Computed values

According to DFT (PBEsol), Ta3Nb3Ge2 in R32 (+1.5% uniaxial strain along [0001], other dimensions held) has a DOS within ~0.2 eV of E<sub>F</sub> of 1.216 states/eV per atom, an energy relative to the unstrained structure of 2.840 meV/atom and a σ<sub>uniaxial</sub> (tensile > 0) of 3.912 GPa.

According to DFT (PBE), CuAgCeGe<sub>2</sub> in I-4m2, tetragonal (under biaxial strain of +1% in the (001) plane, other dimensions fixed) (remark: doubtful) has a DOS within ~0.2 eV of E<sub>F</sub> of 1.603 states/eV per atom and a spin polarization around the Fermi energy of 78.90 %.

According to DFT (PBE), NbTiHfN<sub>3</sub> in Imm2, orthorhombic (+3% shear, axes [010] and [100]) has a DOS within ~0.2 eV of E<sub>F</sub> of 0.361 states/eV per atom.

At the rev-vdW-DF2 level, PbGeCTe in P3m1 (on the lattice of PbGeCSe) shows a DOS within ~0.2 eV of E<sub>F</sub> of 0.233 states/eV per atom and a ⟨v<sub>F</sub>⟩ of 12.22 10⁵ m/s.

At the DFT (PBEsol) level, fcc Nb shows a DOS within ~0.2 eV of E<sub>F</sub> of 1.483 states/eV per atom and a ⟨v<sub>F</sub>⟩ of 5.254 10⁵ m/s.

According to DFT (PBEsol), Si3C2Ge in Imm2 has a DOS within ~0.2 eV of E<sub>F</sub> of 0.133 states/eV per atom.

At the DFT (PBEsol) level, VSi<sub>2</sub> in I4/mmm, tetragonal shows a DOS within ~0.2 eV of E<sub>F</sub> of 0.404 states/eV per atom.

According to DFT (PBE), Hg<sub>2</sub>PCl in P3m1, trigonal (in the unit cell of Cd<sub>2</sub>PCl) has a DOS within ~0.2 eV of E<sub>F</sub> of 0.152 states/eV per atom.